Simulation summary

At the r2SCAN+SOC level, a (100)-oriented surface of Sc2S2Se [Immm] (7.4 Å film) (remark: doubtful: it includes the strain energy of another functional's geometry) shows a surface energy γ of 0.97 J/m².
At the LDA level, a (010)-oriented surface of AgInSTe [Cc] (13.0 Å film) (remark: doubtful: it includes the strain energy of another functional's geometry) shows a surface energy γ of 0.44 J/m².
According to LDA, the (11-20) surface of Pb3Sn2Se4Te [R3m] (4.3 Å film) (remark: doubtful: it includes the strain energy of another functional's geometry) has a surface energy γ of 0.31 J/m².
According to optB88-vdW, a (110)-oriented surface of Ti5WRu4 [P4/mmm] (8.6 Å film) (remark: doubtful: it includes the strain energy of another functional's geometry) has a surface energy γ of 2.82 J/m².